According to WC, a (11-20)-oriented surface of BaPbSSe (R3m, no. 160) (t_film = 6.8 Å) has a computed smallest direct gap of 1.185 eV.

At the PBE+D3(BJ) level, a P dopant on a S site (next to 3 Mo) in MoVS4 (P-6m2, no. 187) (sublattice concentration 1/16) shows a substitution energy of 1.77 eV.

At the PBEsol level, a (010)-oriented surface of NbPt2 (Immm, no. 71) (t_film = 8.0 Å) shows a work function of 4.43 eV.

According to PET-OMat-S (machine-learned potential), a (110)-oriented surface of VPtSi (F-43m, no. 216) (t_film = 4.1 Å) has a surface energy of 1.70 J/m2.

At the PBE level, a (001)-oriented surface of GaAl2 (I4/mmm, no. 139) (t_film = 5.9 Å) shows a surface energy of 0.95 J/m2.

At the vdW-DF-cx level, the neutral Ir vacancy in IrO2 (P42/mnm, no. 136) (in the oxygen-rich limit, using a cell of 24 atoms) (remark: doubtful: it includes the strain energy of another functional's geometry) shows a formation energy of 0.41 eV.

At the PET-OMat-S (machine-learned potential) level, a (001)-oriented surface of S-phase MgCuAl2 (t_film = 14.2 Å) shows a surface energy of 1.35 J/m2.

According to PBE, BaSr2Ti2SnO9 (P3m1, no. 156) (remark: doubtful: the cell and its end members may not have kept one structure) has an energy of mixing from BaSr2Ti3O9 and BaSr2Sn3O9 in the P-3m1 structure of -1.863 meV/atom.

At the PBE level, the neutral O vacancy (site 2 of 2) in Mg2ZnO3 (Immm, no. 71) (30-atom cell, chemical potentials of the pure elements) shows a formation energy of 5.47 eV.

At the PET-OMat-S (machine-learned potential) level, Fe4MnPdPt2Ni8 (Fmm2, no. 42) shows a volume of 12.2 Å³/atom.

When ZnO (P63mc) is measured, the ionisation energy is 7.92 eV. According to LDA, a (110)-oriented surface of zinc blende ZnO (t_film = 9.7 Å) has an ionization energy of 6.29 eV.

According to PBEsol, Bi2Sb2STe5 (Cm, no. 8) has a lowest optical phonon at the zone centre (negative if imaginary) of 27.25 cm⁻¹.

According to r2SCAN+rVV10, a sheet of WMoO6 (Pmc21) (2 layers) (remark: doubtful: it includes the strain energy of another functional's geometry) has a cleavage energy of 0.45 J/m2.

According to PBE+D3(BJ), a neutral Se-on-Mo antisite in TaMoSe4 (P-6m2, no. 187) (calculated in a cell of 24 atoms) has a density of states within about 0.4 eV of the Fermi level of 0.513 states/eV per atom.

At the PBEsol level, Ga2Al2AsSb3 (R3m, no. 160) shows a computed band gap of 0.28 eV.

At the HSE03 level, a (001)-oriented surface of NaMgAs (P4/nmm, no. 129) (t_film = 14.4 Å) shows a computed band gap of 1.48 eV.